| formula | theory | remark | D(0 K) [eV] |
|---|---|---|---|
| gas-phase dissociation SbH2Et⁻ → SbHEt⁻ + H | ωB97M-V//ωB97X-D3(BJ) | not checked against measurements; the ion is at best metastable | 0.93 |
| the gas-phase dissociation RuHCl3⁺ (rearranged) → RuHCl2⁺ + Cl | ωB97M-V//ωB97X-D3(BJ) | not checked against measurements; a ground state's spin is unsure | 2.83 |
| anion dissociation (WClBr⁻ → WCl + Br⁻, gas phase) | ωB97M-V//ωB97X-D3(BJ) | not checked against measurements; a ground state's spin is unsure; the ion may have a lower form | 2.50 |
| NH$_2$ elimination from gaseous GeCl$_3$(NH$_2$)⁺ yielding GeCl$_3$⁺ | ωB97M-V//ωB97X-D3(BJ) | not checked against measurements | 2.10 |
| reaction CClBrI⁺(g) → CClI(g) + Br⁺(g) | ωB97M-V//ωB97X-D3(BJ) | not checked against measurements | 6.28 |
| gas-phase dissociation AlMe2(CF3)⁺ → AlMe(CF3) + CH3⁺ | ωB97M-V//ωB97X-D3(BJ) | not checked against measurements | 4.00 |
| the gas-phase dissociation SeOF2⁺ → SeOF + F⁺ | ωB97M-V//ωB97X-D3(BJ) | not checked against measurements | 9.32 |
| gas-phase dissociation AlMe2Et⁻ → AlMeEt⁻ + CH3 | ωB97M-V//ωB97X-D3(BJ) | not checked against measurements; the ion is at best metastable | 2.47 |
| gas-phase reaction Nb(SH)⁻ → Nb⁻ + SH | ωB97M-V//ωB97X-D3(BJ) | not checked against measurements; a ground state's spin is unsure; an atom's spin-orbit lowering may be too small | 3.74 |
| the gas-phase dissociation SnMe3(NMe2)⁺ → SnMe2(NMe2)⁺ + CH3 | ωB97M-V//ωB97X-D3(BJ) | not checked against measurements | 1.85 |
| the gas-phase dissociation GaH2(OSiMe3)⁻ → GaH2⁻ + OSiMe3 | ωB97M-V//ωB97X-D3(BJ) | not checked against measurements | 3.95 |
| gas-phase dissociation YCl3(SMe2)⁻ (in loosely held pieces) → YCl3⁻ + Me2S | ωB97M-V//ωB97X-D3(BJ) | not checked against measurements | 1.09 |
| gas-phase dissociation GeH2MeCl⁺ → GeHMeCl⁺ + H | ωB97M-V//ωB97X-D3(BJ) | not checked against measurements | 0.67 |
| gas-phase dissociation AlCl2(OPh)⁺ → AlCl2 + OPh⁺ | ωB97M-V//ωB97X-D3(BJ) | not checked against measurements | 4.44 |
| gas-phase dissociation HfCp2(OMe)2⁻ → HfCp(OMe)2 + Cp⁻ | ωB97M-V//ωB97X-D3(BJ) | not checked against measurements; more diffuse functions might bind the anion more; the ion is at best metastable | 1.52 |
| the gas-phase dissociation BiH2⁻ → BiH⁻ + H | ωB97M-V//ωB97X-D3(BJ) | not checked against measurements | 2.18 |